Calculated properties

When LaMg3Sb3 (P63/mmc) is calculated with HSEsol, of the electrons alone, at long wavelengths, the optical anisotropy Δn is 0.088 and the RI is 3.228.

We ran r2SCAN, of the electrons alone, at long wavelengths on CaCu<sub>2</sub>SnGeTe<sub>4</sub> (#160) and found that its optical anisotropy Δn is 0.867 and its RI is 4.529.

When MgIn2GeN4 (Pc) is calculated with r2SCANh, of the electrons alone, at long wavelengths, the optical anisotropy Δn is 0.045 and the RI is 2.353.

We ran HSEsol, of the electrons alone, at long wavelengths on MgAl<sub>2</sub>Te<sub>4</sub> (#82) and found that its optical anisotropy Δn is 0.033 and its RI is 2.524.

We ran HSE06, of the electrons alone, at long wavelengths on BaAgTiTaO<sub>6</sub> (#216) and found that its optical anisotropy Δn is 0.000 and its RI is 2.315.

When Be<sub>2</sub>PN<sub>3</sub> (#36) is calculated with r2SCAN, of the electrons alone, at long wavelengths, the optical anisotropy Δn is 0.050 and the RI is 2.084.

We ran r2SCANh, of the electrons alone, at long wavelengths on YTiTaO<sub>6</sub> (#14) and found that its optical anisotropy Δn is 0.087 and its RI is 2.126.

When LaTa<sub>3</sub>O<sub>6</sub> (#193) is calculated with HSE06, of the electrons alone, at long wavelengths, the optical anisotropy Δn is 0.862 and the RI is 2.689.

We ran r2SCAN, of the electrons alone, at long wavelengths on In<sub>2</sub>W<sub>3</sub>O<sub>12</sub> (#6) and found that its optical anisotropy Δn is 0.071 and its RI is 1.598.

When In<sub>2</sub>AlAsSe<sub>3</sub> (#17) is calculated with r2SCAN, of the electrons alone, at long wavelengths, the optical anisotropy Δn is 0.092 and the RI is 2.775.

Measurements on LiNbO3 (R3c) find a size of the birefringence of 0.09 (single crystal, at 589 nm) and a refractive index of 2.286 (single crystal, n0). When paraelectric LiNbO<sub>3</sub> (#167) is calculated with HSE06, of the electrons alone, at long wavelengths, the optical anisotropy Δn is 0.095 and the RI is 2.277.

We ran r2SCAN+U, of the electrons alone, at long wavelengths on V<sub>2</sub>Mo<sub>3</sub>O<sub>14</sub> (#31) and found that its optical anisotropy Δn is 0.552 and its RI is 2.307.

When BaLa<sub>4</sub>Ti<sub>4</sub>O<sub>15</sub> (#158) is calculated with r2SCAN, of the electrons alone, at long wavelengths, the optical anisotropy Δn is 0.167 and the RI is 2.305.

When Bi<sub>4</sub>As<sub>4</sub>O<sub>11</sub>S (#2) is calculated with r2SCAN, of the electrons alone, at long wavelengths, the optical anisotropy Δn is 0.454 and the RI is 2.456.

When Mg2Hf(CN2)N2 (P-3m1) is calculated with r2SCAN, of the electrons alone, at long wavelengths, the optical anisotropy Δn is 0.024 and the RI is 2.283.

We ran HSEsol, of the electrons alone, at long wavelengths on ZnGaAlSiAs<sub>4</sub> (#82) and found that its optical anisotropy Δn is 0.008 and its RI is 3.136.